DFT results

r2SCAN on HSE06 geometries gives a Si-on-La substitution paired with an O-site vacancy in hexagonal La$_2$O$_3$ (charge 0, spin 1/2, on the O site with 4 La at a mean 2.39 Å, about Cs symmetry, nucleus: La with 7 O at 2.36 to 2.77 Å, 3.99 Å from the atom with the most spin, mean of 2 alike) (remark: hardly checked against measurements for such a metal; this charge is never the stable one; the orbital term is left out, and may be large; the isotropic part lacks core polarization) an A$_{iso}$(¹³⁹La) of 6.70 MHz and a lanthanum-139 axial hyperfine parameter b (with A∥ = a + 2b) of 0.23 MHz.